Calculated properties

## nitrogen substituting for oxygen in amorphous indium gallium zinc oxide (In:Ga:Zn = 5:1:6), O site, host d(O–In) = 1.99, 2.19, 2.20, 2.24 Å, E_F = E_CBM, μ = ½E(N2) and ½E(O2)
r²SCAN results
remark: a learned potential made the glass; not checked against measurements, and a related check on crystals missed; a single hole may be bound too weakly; one site in one model
formation energy in charge state 0: 4.67 eV

## Cl_O defect in amorphous InGaZnO4 with a low mass density of 5.24 g cm⁻³, E_F at CBM, vs. ½Cl2 and ½O2, original O-site coordination: 1 Ga (1.82 Å) + 2 In (2.15, 2.19 Å)
r²SCAN results
remark: a learned potential made the glass; not checked against measurements; one site in one model
formation energy in charge state +1: 1.09 eV

## SiC adsorbed on Ni-terminated δ-Ni2Si(100) (axes b < a < c)
r2SCAN+rVV10//rev-vdW-DF2 results
remark: the same calculation in rev-vdW-DF2 missed its lab check; the surface itself rearranges
E_form (ref. CH4(g), SiH4(g), H2(g)): 2.03 eV

## Al(CH3)3F adsorbed on the Al/Rh termination of RhAl(110)
RPBE//rev-vdW-DF2 results
remark: the same calculation in rev-vdW-DF2 missed its lab check; some starts fell apart, so it may be short-lived
reaction energy to form it from solid aluminum and gaseous CH4, HF and H2: 0.99 eV

## SiOC(CH3)(CHC(CH3)(O)) adsorbed on Mo(321)
rev-vdW-DF2 results
remark: this method missed its lab check
ΔE_form (ref. CH4(g), H2O(g), SiH4(g), H2(g)): 0.79 eV

## peroxide-type STH defect (q = +2) in a-InGaZnO (In/Ga/Zn = 1/1/4), within a few Å of an O site at E_V, initially d(O–Zn) = 1.86, 1.89 Å and d(O–In) = 1.97 Å, E_F = E_C, vs. defect-free film
r²SCAN results
remark: a learned potential made the glass; not checked against measurements, and a related check on crystals missed; one site in one model; the holes would rather be in the valence band
formation energy in charge state +2: 3.68 eV

## interstitial F in amorphous In-Ga-O with an In/Ga atomic ratio of 2/1, site occupied as fluoride at defect charge -1, F lying 2.05 Å from one Ga and 2.17 and 2.59 Å from two In cations, electron chemical potential at the CBM, ½F2 reference state
HSE06 results
remark: a learned potential made the glass; not checked against measurements; one site in one model
formation energy in charge state -1: -2.58 eV

## CHCHCHCO adsorbate on Rh(211)
RPBE//rev-vdW-DF2 results
remark: the same calculation in rev-vdW-DF2 missed its lab check
E_form (ref. CH4(g), H2O(g), H2(g)): 5.62 eV

## Mo(OH) adsorbed on Si-terminated Mo3Si(110)
rev-vdW-DF2 results
remark: this method missed its lab check
ΔE_f (vs. Mo(s), H2O(g), H2(g)): -0.15 eV

## TiCl2* on Si-terminated C54-TiSi2(111)
optB88-vdW//rev-vdW-DF2 results
remark: the same calculation in rev-vdW-DF2 missed its lab check; some starts fell apart, so it may be short-lived
ΔE_f (vs. Ti(s), HCl(g), H2(g)): -3.69 eV

## Ru(cyclo[C(CHCH3)CHCHCHCH])(EtCp) adsorbed on Ru(10-11)
RPBE//rev-vdW-DF2 results
remark: the same calculation in rev-vdW-DF2 missed its lab check
ΔE_f (vs. Ru(s), CH4(g), H2(g)): 15.49 eV

## N on O's site in amorphous Ga-Zn oxide (Ga:Zn = 1:5), at an O site originally bonded to Ga at 1.81 Å, Zn at 1.86 Å, Zn at 1.92 Å, Fermi level at the conduction band minimum, against ½N2 and ½O2
r²SCAN results
remark: a learned potential made the glass; not checked against measurements, and a related check on crystals missed; one site in one model; includes a lasting rearrangement of the glass
formation energy in charge state +1: 4.66 eV